Task: estimate the r2SCAN meta-GGA result for an O atom (bonded to 1 In and 2 Ga; 2.84 Å from the defect) at an O vacancy (charge 0; the missing O was bonded to 2 Ga and 2 Zn; nearest metals Ga at 1.5 Å, Ga at 1.6 Å, Zn at 2.5 Å, Zn at 3.3 Å and Zn at 3.6 Å) in amorphous InGaZnO4 of low density (5.24 g/cm³) (remark: not checked against measurements; a learned potential made the glass; with the core hole its sign may differ).
Answer: initial-state O 1s core-level shift (CLS) from the mean O binding energy in the defect-free film 0.24 eV and initial-state oxygen 1s core-electron binding energy minus that of the same atom without the defect -0.24 eV